| formula | symmetry | system | theory | calculated E_gap [eV] |
|---|---|---|---|---|
| ScSeS | C2/m, #12 | (001)-oriented surface, d_slab = 20.2 Å | HSE06 | 1.38 |